DFT results

Within HSE06, ordered AlSb0.75As0.25 [R-3m, rhombohedral] (at 4.5 GPa) is found to have a theoretical energy gap of 0.00 eV. Within PBEsol, IrCo2Ga3 [P4/mmm, tetragonal] is found to have a theoretical energy gap of 0.00 eV.